First-principles data

crystal & space group & system & method & remark & result \\
\hline
amorphous SiO$_{2}$ dried to 1.4 free OH per nm², with strained Si atoms exposed & - & reaction [C6H6N]* + Ru(tmm)(CO)3 → [C6H6N]Ru(tmm)(CO)2* + CO (Ru(tmm)(CO)3 = tricarbonyl(trimethylenemethane)ruthenium) at a full inhibitor layer of aniline (bound by aniline → C6H6N* + H*; 1.4 per nm²), less one molecule per cell,, surface cell area 1.45 nm² & ωB97M-V//r2SCAN+rVV10 & not checked against measurements; one patch of a glass that a learned potential made; the separated products may be too high; the slab has a lower form & ΔE$_{rxn}$ (separated reactants → separated products) 1.10 eV \\
short-circuited WSi$_{2}$(110)/wurtzite AlN(0001)/WSi$_{2}$(110) capacitor & - & 8 cation planes thick, tetragonal WSi2 strained to fit the film, abrupt single-domain model & RPBE on r2SCAN+rVV10 geometries & the same calculation in HSE06 missed its lab check; an electrode reconstructed & electron injection barrier at the electrode from which the polarization points away 2.29 eV; electron injection barrier at the electrode to which the polarization points 2.61 eV; hole Schottky barrier height with polarization pointing away from the interface 2.06 eV; Φ$_{p}$ (P pointing toward the interface) 1.73 eV \\
gas-phase ion-pair formation e⁻ + TeHMe → TeH⁻ + CH3⁺ + e⁻ & - & - & ωB97M-V//ωB97X-D3(BJ) & not checked against measurements & thermodynamic threshold (T = 0 K) 9.95 eV \\
β-Si3N4(0001) with 6.0 OH and 6.0 NH per nm² & - & reaction AcOH → OAc* + H* (by O-H scission, opening one of the surface's Si-N bonds; AcOH = acetic acid), 1.50 nm² cell & r2SCAN+rVV10 & this method missed its lab check on barriers; a higher saddle may lie on the way; a lower path may exist; the slab has a lower form & barrier height measured from the adsorbed state 1.84 eV; E$_{TS}$ relative to the separated reactants 1.02 eV \\
amorphous Ga-Zn-O with Ga:Zn = 2:1 & - & Ga atom (neighbours O at 1.86, 1.97, 1.99 and 1.99 Å; H at 1.62 Å; nearest metal Ga at 2.69 Å; 1.62 Å from the defect) at an O vacancy holding one H (charge -1; as H on metal; the missing O was bonded to 3 Ga; nearest metals Ga at 1.8 Å, Ga at 2.4 Å, Ga at 2.5 Å, Ga at 2.6 Å and Zn at 3.0 Å) & LAK on r2SCAN geometries & such values missed their lab check; a learned potential made the glass; metals trap two of the electrons, and in HSE06 such forms are almost never as stable as charge +1; the sign means little, as η is near 1 & ⁷¹Ga quadrupole coupling C_Q (eQV_zz/h) -12.6 MHz; quadrupolar asymmetry 0.99 \\
amorphous oxide with a metal composition of In:Ga:Zn = 2:3:1 & - & metal with a share of the trapped electrons at an O vacancy holding one H (charge -1; with two electrons trapped on metals) & r2SCAN ΔSCF & not checked against measurements; a learned potential made the glass; without the cell's charged background, about 0.2 eV higher per unit of positive charge; most sites may ionize in a larger cell; most sites are probably less stable than at charge +1 & average Ga 2p binding energy shift for 5 sites occupied by Ga, with respect to the Ga average in the defect-free film -0.79 eV; Ga 2p BE shift vs. the defect-free film's Ga mean (lowest of 5 Ga sites) -0.98 eV; Ga 2p core-level binding energy shift relative to the Ga average in the defect-free film (maximum over 5 sites where the atom is Ga) -0.49 eV \\
28.6 O atoms/nm² at the interface between CsCl-type RuAl(110) and CsCl-type RuAl(110) & - & from bottom to top, no twist between close-packed directions & r²SCAN & an idealized interface; a lower structure may exist & mean net Bader charge on interlayer O -1.76 e; minimum O–Al separation 1.77 Å; minimum O–Ru separation 3.04 Å \\
gas-phase reaction Si(NMe2)3(NiPr2) → Si(NHiPr)(NMe2)3 + propene & - & - & transition-state theory on ωB97M-V//PBE0-D3(BJ) & not checked against measurements & decadic logarithm of k∞ in s⁻¹ at a temperature of 200 °C -19.3; decadic logarithm of k∞ in s⁻¹ at a temperature of 300 °C -13.6; decadic logarithm of k∞ in s⁻¹ at a temperature of 400 °C -9.6 \\
aqueous equilibrium C4H16N3³⁺ ⇌ C4H15N3²⁺ + H⁺ & - & ligand, in any protonation state: diethylenetriamine & PBE0-D3(BJ)/SMD//B3LYP-D4 with no outer waters and a literature proton hydration energy & the same calculation in ωB97M-V/SMD missed its lab check; the method's mean absolute error on like measurements is 3.8 log units & ionisation constant pKa at 25 °C 2.6 \\
H/Si(001)-(2×1) & - & reaction PH3(g) + H* → PH2* + H2(g) (exchange with a surface group; the two bonds swap partners) at a surface Ge atom next to Si, 2.36 nm² supercell & ωB97M-V//r2SCAN+rVV10 with a CCSD(T) cluster correction & not checked against measurements & pre-reaction adsorption energy, negative when bound -0.28 eV; ΔE$_{rxn}$ from the separated reactants to the separated products -0.28 eV; energy of reaction from isolated reactants to adsorbed products, before any product desorbs -0.32 eV; desorption energy of the gas-phase product 0.04 eV \\
aqueous Zr-O scission with HF$_{2}$⁻ as the etching species (Zr(OH)$_{3}$-OZr(OH)$_{3}$ cluster for ZrO$_{2}$) & - & 3 additional explicit water molecules, 1 M etchant, pathway in which the metal first binds the incoming group & ωB97M-V/SMD//B3LYP-D4 & this method missed its lab check; the metal has fewer neighbors than in many solids, so may react far more easily than its film; the metal may hold too few waters; ωB97M-V's barriers on metals are below measured ones; forms with a further bridge, which can be much lower, were left out & Gibbs energy of activation at 25 °C taken as the largest increase from the reactants or any preceding minimum 51.5 kJ mol⁻¹; log10 of the Eyring rate constant per bond (s⁻¹) at 25 °C and 1 M etchant 3.8 \\
vapor-phase elimination of atomic Br from BHBr$_{2}$ to give BHBr & - & - & B2GP-PLYP-D3(BJ)//ωB97X-D3(BJ) & not checked against measurements & 0 K bond dissociation energy 4.34 eV \\
elementary step CH$_{3}$C* → CH$_{3}$* + C* on the Ni termination of δ-Ni$_{2}$Si(100) in the b < a < c cell setting & - & - & RPBE//rev-vdW-DF2 & - & activation energy from the adsorbed reactant 1.21 eV \\
2H-S$_{2}$W & P6$_{3}$/mmc, No. 194 & titanium substitutional on tungsten & r2SCAN+rVV10 & the spin is unsure & number of unpaired electrons in the 0 charge state 0.0; number of unpaired electrons in the -1 charge state 1; number of unpaired electrons in the -2 charge state 0.0; on-site magnetic moment of Ti in the -1 charge state, integrated over the PAW sphere 0.13 μ_B \\
Cu & Fm-3m & step along [1-10] on the (110) surface, unreconstructed, one layer high, from the vicinal (7 7 -1) surface with terraces 12.5 Å wide & r2SCAN+rVV10 on rescaled PBEsol geometries & rough, as it depends on the slab's thickness; such dipoles came out smaller than the few measured ones & step-edge dipole p$_{step}$ per unit cell along the step (positive if the work function drops) -0.030 D \\
substitutional N at the O site in low-density amorphous InGaZnO$_{4}$ (ρ = 5.24 g/cm³) & - & O site with d(O–Ga) = 1.91 Å, d(O–Zn) = 1.95 Å, d(O–In) = 2.17 Å in the defect-free cell & HSE & a learned potential made the glass; not checked against measurements, and a related check on crystals missed; a single hole may be bound too weakly; one site in one model & (+1/0) charge transition level below the CBM 1.81 eV; (0/-1) charge transition level below the CBM 1.12 eV; (+1/0) charge transition level above the VBM 0.85 eV; (0/-1) charge transition level above the VBM 1.54 eV \\
Y-substituted polar orthorhombic Hf$_{0.5}$Zr$_{0.5}$O$_{2}$ with Y on 6.25% of cation sites and 1.56% of the O sites vacant to compensate it & - & -1% biaxially strained (001) film, disorder represented by a single Hf$_{15}$Zr$_{15}$Y$_{2}$O$_{63}$ SQS, concerted polarization flip, polar and spacer layers exchanging roles & DFT-LDA & not checked against measurements & ferroelectric switching barrier 44.2 meV per formula unit; energy offset of the reversed-polarization state from the starting state, without dopant migration 21.7 meV per formula unit; switched charge density along c divided by two (P$_{s}$) 53.3 μC cm⁻² \\
HfO$_{4}$Zr & Pc, No. 7 & cobalt substitutional on hafnium, atomically ordered alloy, global-minimum geometry for each charge state q & HSE & the supercell may bias an open shell's anisotropy; not checked against measurements & algebraically smallest eigenvalue of P$_{ij}$, the elastic dipole tensor, in the -1 charge state with E$_{F}$ at the valence-band edge (positive if the crystal expands) -4.3 eV; elastic dipole P$_{mid}$ (intermediate eigenvalue, positive for outward expansion of the crystal), charge -1, E$_{F}$ = VBM -2.5 eV; most positive principal value of the elastic dipole tensor for charge state -1, Fermi level pinned at the VBM (positive for an expansive defect) 3.5 eV \\
elementary step CCHCHCCHCC* + * → CCHCHC* + CHCC* on Mo(110) & - & - & harmonic transition-state theory on r2SCAN+rVV10//rev-vdW-DF2 & the same calculation in rev-vdW-DF2 missed its lab check on barriers & log₁₀ of the forward rate constant k$_{f}$ (s⁻¹) at 200 °C 2.4; log₁₀ of the forward rate constant k$_{f}$ (s⁻¹) at 300 °C 4.4; log₁₀ of the forward rate constant k$_{f}$ (s⁻¹) at 400 °C 5.7; lg(k$_{rev}$/s⁻¹) at 300 °C, site-normalised, unit coverages 1.4 \\
amorphous oxide with a metal composition of In:Ga:Zn = 2:1:1 & - & O atom (bonded to 2 In and 1 Ga at 1.86 to 2.13 Å), quenched, defect-free, sample ID 5 & r²SCAN & such values missed their lab check; a learned potential made the glass & ¹⁷O QCC (C_Q) 5.22 MHz; quadrupolar asymmetry 0.67 \\
bare α-Al2O3(0001) & - & surface Al atom (bonded to 3 O, and to O of the adsorbate; 0.5 Å above the adsorbate-free surface's top heavy atom) beside intact adsorbed hexafluoroacetylacetone (enol), coverage 0.73 per nm² & r2SCAN ΔSCF on r2SCAN+rVV10 geometries & its lab check passed, but had no case like this; at best metastable, as a reacted form is lower; a bond of the surface opens & aluminum 2p3/2 core-electron binding energy shift (ΔCEBE) from the same level in the substrate 0.34 eV; initial-state contribution to the substrate-referenced aluminum 2p3/2 binding-energy shift -0.06 eV; screening component of the substrate-referenced aluminum 2p3/2 binding-energy shift 0.40 eV \\
gaseous ZrCpMe⁺ & - & doublet, cation of: (cyclopentadienyl)(methyl)zirconium & ωB97X-D3(BJ) & - & shortest Zr–C bond length (central atom to ligand) 2.153 Å; maximum Zr–C distance (central atom to ligand) 2.458 Å; C–Zr–Cp(centroid) angle 111 deg \\
CrB-type AlHf & - & - & GGA-PBEsol & not checked against measurements & ballistic-limit conductance per cross-sectional area, current crossing the (111) plane 0.734 ×10¹⁵ S/m²; mean ballistic G/A, averaged over all planes 0.598 ×10¹⁵ S/m² \\
interstitial oxygen in amorphous indium gallium oxide (In:Ga = 3:1) & - & charge state -1, O–Ga bond length 1.94 Å, O–In bond lengths 2.17 and 2.18 Å & r²SCAN & a learned potential made the glass & Bader charge on that O atom -1.08 e \\